[r2SCAN+U] monoclinic BaVWO6 [C2]: nearest neighbours (V–O) = 1.86 Å, nearest neighbours (W–O) = 1.88 Å, nearest neighbours (Ba–O) = 2.69 Å
[r2SCAN+rVV10] triclinic C42H30N2O2 [P-1]: nearest neighbours (H–O) = 0.98 Å, nearest neighbours (C–H) = 1.08 Å, nearest neighbours (C–C) = 1.21 Å, nearest neighbours (N–N) = 1.26 Å, nearest neighbours (C–O) = 1.43 Å
[r²SCAN] tetragonal BaCaSc2F10 [I4/mmm]: hole mass (in the ab plane) = 25 m_e, hole mass (along c) = 30 m_e
[r²SCAN] orthorhombic TlPb2NpO8 [Cmmm]: states at the Fermi level per eV per atom of its element (O 2p) = 0.067
[r2SCAN+rVV10 shifted to the HSE06 gap] tetragonal Cs2RaBr4 [I-42d]: refractive index at 589 nm (across c) = 1.80, refractive index at 589 nm (along c) = 1.79
[HSE06] orthorhombic TlIrTeO6 [Imma]: calculated band gap = 1.3 eV
[r²SCAN] monoclinic Li2CaCeS4 [P2/m]: field gradient Vzz (Ca) = 0.82 ×10²¹ V/m², field gradient's asymmetry (Ca) = 0.18, quadrupole coupling size (Ca) = 0.814 MHz, highest NQR line (Ca) = 0.174 MHz, field gradient Vzz (Ce) = -7.49 ×10²¹ V/m², field gradient's asymmetry (Ce) = 0.89
[r2SCAN+U] tetragonal CoCrSbO6 [P42nm]: sizes of spin moments (with spin-orbit coupling, Cr) = 1.76 μB
[r2SCAN+U] KUBr5 [C2/c]: mean Bader charge (K) = 0.88 e, mean Bader charge (U) = 2.26 e, mean Bader charge (Br) = -0.63 e
[r2SCAN+rVV10] orthorhombic HgSe [Pnma]: energy of formation = -0.2 eV/atom; vs lab value: HgSe (F-43m): formation enthalpy -59.5 kJ/mol (298 K)
[r²SCAN] tetragonal BaPd2Sn2 [P4/nmm]: nearest neighbours (Pd–Sn) = 2.69 Å, nearest neighbours (Ba–Pd) = 3.58 Å
[r2SCAN+U] hexagonal Fe2(SeO3)3 [P63/m]: mean electron mass = 33.00 m_e
[r²SCAN] tetragonal Ba2Mg4GaGe3 [P-4m2]: states at the Fermi level per eV per atom of its element (Ba 5d) = 0.41, states at the Fermi level per eV per atom of its element (Ga 4s) = 0.16, states at the Fermi level per eV per atom of its element (Ga 4p) = 0.82, states at the Fermi level per eV per atom of its element (Ge 4s) = 0.021, states at the Fermi level per eV per atom of its element (Ge 4p) = 0.80
[r2SCAN shifted to the HSE06 gap] NaRhF4 [P21/c]: refractive index at long wavelengths = 1.75, electronic permittivity = 3.06, refractive index at 589 nm = 1.82, birefringence at long wavelengths = 0.132, birefringence at 589 nm = 0.197, Abbe number = 12
[r²SCAN] rhombohedral Cs2PbTa6Cl18 [R-3]: bulk over shear modulus = 1.79, longitudinal sound speed = 2.69 km/s, transverse sound speed = 1.52 km/s, mean sound speed = 1.69 km/s, Debye temperature = 171 K, minimum lattice thermal conductivity = 0.37 W/(m K)
[r²SCAN] rhombohedral Sr2Mg3In [R-3m]: mean Bader charge (Sr) = 1.21 e, mean Bader charge (Mg) = -0.04 e, mean Bader charge (In) = -2.29 e
[r²SCAN] monoclinic LaTm3S6 [P21/m]: elastic constant (C44) = 42.2 GPa, elastic constant (C55) = 38.4 GPa, elastic constant (C66) = 30.0 GPa, elastic constant (C15) = 0.9 GPa, elastic constant (C25) = -0.6 GPa, elastic constant (C35) = -10.7 GPa
[HSE06] orthorhombic La2MnScS5 [Cmc21]: calculated band gap = 0.0 eV
[r2SCAN+U shifted to the HSE06 gap] MgFe(SeO4)2 [I-4m2]: refractive index at long wavelengths = 1.84, electronic permittivity = 3.40, refractive index at 589 nm = 1.87, birefringence at long wavelengths = 0.131, birefringence at 589 nm = 0.138, onset of direct absorption at 1 per μm = 4.83 eV
[r²SCAN] Ca3Y2TaN6 [C2/m]: net moment = 0.0 μB/atom
[r²SCAN] SrMnCoP2 [I-4m2]: unscreened plasma energy of free electrons = 2.77 eV, least unscreened plasma energy over polarisations = 2.68 eV, lowest plasmon = 16.37 eV, sunlight absorbed by an opaque piece = 58 %, daylight through a 10 nm film = 38 %, width of hyperbolic range = 0.00 eV
[r2SCAN+U] TlFeO3 [Pnma]: electrons per atom (filled shells, O 2p) = 5.0, band centre from the valence band top (filled shells, O 2p) = -2.61 eV
[r²SCAN] hexagonal NpBeP [P63/mmc]: unscreened plasma energy of free electrons = 2.39 eV, lowest plasmon = 16.54 eV, sunlight absorbed by an opaque piece = 49 %, daylight through a 10 nm film = 33 %, mean interband ε2 from 800 to 2500 nm = 31
[r2SCAN+rVV10] monoclinic CeCu2Se3 [P21/m]: mean Bader charge (Ce) = 1.75 e, mean Bader charge (Cu) = 0.38 e, mean Bader charge (Se) = -0.84 e
[r²SCAN] monoclinic Sr4RhSn [C2/c]: energy of formation = -0.4 eV/atom
[r2SCAN+U] trigonal RbCaUI6 [P-31c]: band centre from the valence band top (filled shells, I 5p) = -2.39 eV
[r²SCAN] tetragonal ordered IrIn0.5Al0.5 [P4/mmm]: colour CIELAB (L*) = 72, colour CIELAB (a*) = 3, colour CIELAB (b*) = 5, colour CIELAB (C*) = 6
[r2SCAN+rVV10] monoclinic YSn3Se6 [P21/m]: nearest neighbours (Sn–Se) = 2.65 Å, nearest neighbours (Y–Se) = 2.93 Å
[r2SCAN+rVV10] monoclinic NaSbH2Cl8 [C2/m]: mean electron mass = 3.70 m_e
[r²SCAN] CdUO4 [R-3m]: electrons per atom (filled shells, O 2p) = 4.7, band centre from the valence band top (filled shells, O 2p) = -2.08 eV
[r2SCAN+rVV10 shifted to the HSE06 gap] cubic Fr2KTlBr6 [Fm-3m]: direct absorption at 589 nm = 0.00 per μm, efficiency of an ideal solar cell 0.5 μm thick by direct absorption = 5.2 %
[r²SCAN] tetragonal Sr5Sn3 [I4/mcm] (remark: metallic, and in good metals electrons carry most of the heat): bulk over shear modulus = 1.39, longitudinal sound speed = 3.61 km/s, transverse sound speed = 2.19 km/s, mean sound speed = 2.42 km/s, Debye temperature = 214 K, minimum lattice thermal conductivity = 0.39 W/(m K)